Simulation summary

| formula | space group | functional | result | observed |
|---|---|---|---|---|
| URhSi | No. 62 | r2SCAN meta-GGA | largest spin magnetic moment in an atom-centered sphere 2.23 Bohr magnetons; avg. spin splitting (VBM − 1 eV to VBM) 0.030 eV; avg. spin splitting (CBM to CBM + 1 eV) 0.050 eV; maximal spin polarization P of the charge current 10 %; stabilization energy of the best altermagnetic state over the best competing magnetic state -0.4 meV per magnetic atom | ordered moment = 0.5 μB (for U) |
| Nb7Fe6B8 | P6/m | r2SCAN meta-GGA | largest spin magnetic moment in an atom-centered sphere 1.83 Bohr magnetons | - |
| Ba6Mn5O16 | No. 64 | r2SCAN+U | largest spin magnetic moment in an atom-centered sphere 2.54 Bohr magnetons; stabilization energy of the best altermagnetic state over the best competing magnetic state -0.3 meV per magnetic atom | - |
| YSc2Sb | No. 63 | r2SCAN+rVV10 | largest spin magnetic moment in an atom-centered sphere 0.37 Bohr magnetons | - |
| NbFeSn2 | No. 107 | r2SCAN meta-GGA | largest spin magnetic moment in an atom-centered sphere 2.27 Bohr magnetons | - |
| Tl2U3Se6 | No. 12 | r2SCAN+rVV10 | largest spin magnetic moment in an atom-centered sphere 2.41 Bohr magnetons | - |
| Tl4CeU3S12 | No. 229 | r2SCAN+rVV10 | largest spin magnetic moment in an atom-centered sphere 1.15 Bohr magnetons; stabilization energy of the best altermagnetic state over the best competing magnetic state -1.4 meV per magnetic atom | - |
| CeUPo4 | Imm2 | r2SCAN+rVV10 | largest spin magnetic moment in an atom-centered sphere 2.53 Bohr magnetons | - |
| SrCaCo(PO4)2 | No. 2 | r2SCAN+U | largest spin magnetic moment in an atom-centered sphere 2.58 Bohr magnetons | - |
| FePtSnO6 | P42nm | r2SCAN+U | largest spin magnetic moment in an atom-centered sphere 3.99 Bohr magnetons; stabilization energy of the best altermagnetic state over the best competing magnetic state -14 meV per magnetic atom | - |
| Co2ZrIn | No. 225 | r2SCAN meta-GGA | largest spin magnetic moment in an atom-centered sphere 1.46 Bohr magnetons | - |
| Sc2VTe4 | Cm | r2SCAN+rVV10 | largest spin magnetic moment in an atom-centered sphere 2.46 Bohr magnetons | - |
| PuBr3-type NpBr3 | - | r2SCAN+rVV10 | largest spin magnetic moment in an atom-centered sphere 3.77 Bohr magnetons | - |
| Ba2CuMn(P2O7)2 | P1 | r2SCAN+U | largest spin magnetic moment in an atom-centered sphere 4.16 Bohr magnetons | - |
| V4CrFe | C2/m | r2SCAN meta-GGA | largest spin magnetic moment in an atom-centered sphere 1.57 Bohr magnetons | - |
| BiMnSbO6 | P-31c | r2SCAN+U | largest spin magnetic moment in an atom-centered sphere 2.63 Bohr magnetons | - |
| Fe4BiAs12 | No. 204 | r2SCAN meta-GGA | largest spin magnetic moment in an atom-centered sphere 1.35 Bohr magnetons; stabilization energy of the best altermagnetic state over the best competing magnetic state -9.1 meV per magnetic atom | - |
| Ca2ZrWO6 | No. 14 | r2SCAN+U | largest spin magnetic moment in an atom-centered sphere 0.91 Bohr magnetons; stabilization energy of the best altermagnetic state over the best competing magnetic state -7.8 meV per magnetic atom | - |
| Sc6Bi2As | No. 189 | r2SCAN meta-GGA | largest spin magnetic moment in an atom-centered sphere 0.33 Bohr magnetons | - |
| Zr3Co | No. 63 | r2SCAN meta-GGA | largest spin magnetic moment in an atom-centered sphere 0.86 Bohr magnetons | - |
| Ti2In | No. 63 | r2SCAN meta-GGA | largest spin magnetic moment in an atom-centered sphere 0.97 Bohr magnetons | - |
| CuFeSe2 | No. 111 | r2SCAN meta-GGA | largest spin magnetic moment in an atom-centered sphere 3.38 Bohr magnetons; stabilization energy of the best altermagnetic state over the best competing magnetic state -27 meV per magnetic atom | - |
| Ba2MnSe3 | No. 62 | r2SCAN+rVV10 | largest spin magnetic moment in an atom-centered sphere 4.20 Bohr magnetons; stabilization energy of the best altermagnetic state over the best competing magnetic state -35 meV per magnetic atom | - |
| NbCr2Pt8 | No. 71 | r2SCAN meta-GGA | largest spin magnetic moment in an atom-centered sphere 2.98 Bohr magnetons | - |
| Ca2CoWO6 | No. 12 | r2SCAN+U | largest spin magnetic moment in an atom-centered sphere 2.61 Bohr magnetons | - |
| Mn5Al8 | No. 217 | r2SCAN meta-GGA | largest spin magnetic moment in an atom-centered sphere 3.21 Bohr magnetons; stabilization energy of the best altermagnetic state over the best competing magnetic state -76 meV per magnetic atom | - |
| LiAg2PuO4 | No. 10 | r2SCAN+U | largest spin magnetic moment in an atom-centered sphere 2.71 Bohr magnetons | - |
| HfMn2SiC | No. 63 | r2SCAN meta-GGA | largest spin magnetic moment in an atom-centered sphere 1.72 Bohr magnetons; stabilization energy of the best altermagnetic state over the best competing magnetic state -37 meV per magnetic atom | - |
| YMg14Co | No. 6 | r2SCAN meta-GGA | largest spin magnetic moment in an atom-centered sphere 1.87 Bohr magnetons | - |
| groatite (NaCaMn2(HPO4)2(PO4)) | - | r2SCAN+U | largest spin magnetic moment in an atom-centered sphere 4.27 Bohr magnetons; stabilization energy of the best altermagnetic state over the best competing magnetic state -4.5 meV per magnetic atom | - |
| BiNiIn2S6 | No. 11 | r2SCAN+rVV10 | largest spin magnetic moment in an atom-centered sphere 0.55 Bohr magnetons | - |
| Cs3Ce2ScTe6 | No. 12 | r2SCAN+rVV10 | largest spin magnetic moment in an atom-centered sphere 1.05 Bohr magnetons | - |